formula; case; functional; remark; nearest-neighbour distance from the molecule's Ru to inhibitor H [Å]; height of the precursor Ru atom above the topmost heavy atom of the undisturbed layer [Å]; Bader net charge of the adsorbate [e]
bare Ru(0001); "bis(ethylcyclopentadienyl)ruthenium adsorbed on a full inhibitor layer of isopropanol (bound by iPrOH → C3H7O* + ½ H2; 3.8 per nm²), 1.57 nm² cell"; r2SCAN+rVV10; -; 3.10; 3.5; 0.01
amorphous SiO2 surface bearing 4.1 OH groups per nm²; "RuO4 adsorbed on a full inhibitor layer of trimethoxy(propyl)silane (bound by Si(nPr)(OMe)3 + H* → SiC5H13O2* + CH4O; 2.8 per nm²), surface cell area 1.45 nm²"; r2SCAN+rVV10; "one patch of a glass that a learned potential made; the slab has a lower form"; 2.96; 0.2; -0.06
bare TiN(100); "bis(cyclopentadienyl)ruthenium adsorbed on a full inhibitor layer of pyridine (bound by pyridine → C5H4N* + ½ H2; 4.5 per nm²), less one molecule per cell,, 1.78 nm² cell"; r2SCAN+rVV10; -; 3.06; 2.7; 0.01
amorphous Si3N4, surface groups: 4.3 NH2/nm² + 4.3 NH/nm²; "(benzene)(1,3-cyclohexadiene)ruthenium adsorbed on a full inhibitor layer of acetic acid (bound by AcOH + NH2* → C2H3O2* + NH3; 4.3 per nm²), less one molecule per cell,, surface cell area 1.16 nm²"; r2SCAN+rVV10; "one patch of a glass that a learned potential made; the slab has a lower form"; 2.99; 1.1; 0.02
clean Mo(110); "bis(ethylcyclopentadienyl)ruthenium adsorbed on a full inhibitor layer of ethanol (bound by EtOH → C2H5O* + ½ H2; 5.9 per nm²), surface cell area 1.54 nm²"; r2SCAN+rVV10; -; 3.23; 3.3; 0.01